First-principles data

At the PBEsol level, orthorhombic Bi2S3 (Pccn) ((001) plane strained biaxially by +1.6%) shows an energy relative to the unstrained cell of 2.681 meV/atom and a mean in-plane stress, positive in tension of 1.000 GPa.
At the r²SCAN+rVV10 level, tetragonal AuCu2Al (P4/mmm) shows a density of states within about 0.2 eV of the Fermi level of 0.286 states/eV per atom and a mean Fermi velocity of 11.39 10⁵ m/s.
At the r²SCAN+D3(BJ)-ATM level, triclinic C14H14F2N2OZn (P-1) shows a mean electron effective mass of 3.04 m_e.
According to PET-MAD-S 1.6 (machine-learned potential), Ta4Si3P (R-3m) (remark: without LO-TO splitting) has a highest zone-center phonon frequency of 405 cm-1.
At the PBEsol level, Ruddlesden-Popper Ba4Zr3S10 (I4/mmm) (ε_[110] = +3%, uniaxial) shows an energy relative to the unstrained cell of 5.699 meV/atom and a uniaxial stress, positive in tension of 2.377 GPa.
At the SCAN+rVV10 level, monoclinic ordered Cs0.25Rb0.25K0.5Cl (P2/m) shows a formation energy of -2.26 eV/atom.
At the DD-RSH-CAM level, tetragonal SiO2 (I4_1/amd) shows a calculated band gap of 11.83 eV. In experiments on SiO2 (quartz, P3121), the band gap is 9.0 eV (approximate).
According to HSE06, trigonal MgDy2S3 (P-3m1) has a calculated band gap of 0.00 eV.
According to r2SCAN, CsRbPdSi2 (P3m1) has an elastic constant C13 of 2.59 GPa, an elastic constant C33 of 152.8 GPa, an elastic constant C44 of 1.48 GPa and a Poisson's ratio (Hill average) of 0.319.
According to r2SCAN, LaHfNbO6 (P312) has a volume of 14.2 Å³/atom.
According to PBEsol, CuPdTi2 (Pm) has a volume of 14.4 Å³/atom.
According to PBEsol, Hf2InN (P63/mmc) has a formation energy of -1.18 eV/atom.